DFT results

With PBE+D3(BJ), we obtain for trigonal SSeZr (#156) (constrained to the SnSSe lattice) (remark: without LO-TO splitting) a top zone-centre optical mode of 296 cm-1.
With DFT-LDA, we obtain for orthorhombic Ag5NiSn2 (#25) (uniaxial strain ∥ [001]: +2.4%) an atomic volume of 16.7 Å³ per atom.
Calculations on zinc-blende AlSb with DFT (PBE) yield a G_VRH of 28.76 GPa, a Hill Young's modulus EH of 72.27 GPa, an elastic tensor component C11 of 76.50 GPa, an elastic tensor component C12 of 35.93 GPa and an elastic tensor component C44 of 36.34 GPa. In experiments on AlSb (F-43m), the shear modulus is 32.5 GPa (isotropic average), the Young's modulus is 83 GPa (polycrystal, 298 K), the C11 is 87.7 GPa (cubic), the C12 is 44.27 GPa (single crystal, 300 K) and the C44 is 41.55 GPa (sphalerite, 300 K, ultrasonic wave propagation).
Calculations on trigonal ordered Sc0.5Al0.5N (#156) with DFT-LDA yield a density ρ of 3.485 g/cm^3, a ⟨dNN⟩ of 1.923 Å, a cell length a of 3.305 Å, a lattice parameter c of 5.034 Å and an average distance from the Sc site to its 4 nearest neighbors of 2.029 Å.